Simulation summary

1. orthorhombic In2Pt2NiZr3Sb (space group Imm2, No. 44): DFT-r2SCAN E_form -0.89 eV atom⁻¹